With r2SCAN, we obtain for a monoclinic V₅Te₈(010) slab (C2/m, no. 12) a surface energy σ of 0.50 J/m². Calculations on a tetragonal MgHg₂CdS₄(001) slab (I4̄2m, no. 121) with r2SCAN+rVV10 yield an ionization potential of 6.17 eV. With r2SCAN+U, we obtain for In11VW12O48 (Cmmm) (remark: the magnetic order is undecided) a highest magnetic moment on any atom of 1.58 μB, a μ_0M_s of 0.19 T and an energy by which FM order is favored over the best competing order of 0.0 meV per magnetic atom. With r2SCAN, we obtain for monoclinic Zr₈CN₂ (C2/m, no. 12) a ρ of 6.45 g/cc, an energy relative to the most stable decomposition products of 80 meV/atom, a cohesive energy per atom of 6.57 eV atom⁻¹ and a DOS(EF) of 0.43 per eV per atom. Calculations on triclinic Pb₇ZnZr₈O₂₄ (P1, no. 1) with B3LYP yield a cell volume per atom of 15.0 Å3/atom. Calculations on a monoclinic Be₈Sn₈SbAs₁₂P₃(201) slab (C2, no. 5) with r2SCAN yield a surface energy σ of 0.86 J/m². Calculations on the (111) surface of TaMn3 (Fm-3m) with r2SCAN yield a surface energy σ of 2.21 J/m². With r2SCAN, against HSE06's band edges, we obtain for a substitutional Pb impurity at the As site (Pb_As) in rhombohedral ZnAlAsSe (R3m, no. 160) an acceptor ionisation energy (EA − EV) of 1.21 eV and an energy separation between the deepest defect level and the nearest band edge of 1.20 eV.